First-principles data

| formula | system | functional | remark | mean length of its Hf-F bonds to the surface (before the kick) [Å] | mean length of its F-Hf bonds to the surface (before the kick) [Å] | mean Hf-F bond length within the group (before the kick) [Å] | total Bader charge of the group (before the kick) [e] | Bader charge of the kicked Hf (before the kick) [e] | mean Bader charge of the F bonded to it (before the kick) [e] |
|---|---|---|---|---|---|---|---|---|---|
| rearranged form of amorphous HfO2 with F, then modified (added HF: 6.7 per nm²) | recoil ejection of HfF5 from the surface, kick along the outward normal to the group HfF5 as a whole with ligands that it shared with its neighbours, which has 2 Hf-F and 3 F-Hf bonds to the surface and whose Hf lies 1.62 Å below the highest atom, 1.19 nm² cell at 0 K | r²SCAN | a learned potential made the glass | 2.11 | 2.12 | 2.04 | -0.82 | 2.78 | -0.75 |